DFT results

We ran DFT (r2SCAN) on the N_O defect (site 4 of 4) in BST50 (BaSrTi2O6) (space group P4mm) (4.17% N) and found that its unit-cell parameter a is 3.957 angstrom, its unit-cell parameter c is 7.971 angstrom, its average bond length at the dopant site (2 nearest neighbors) is 1.943 angstrom and its volumetric strain based on volume per atom is 0.296 %.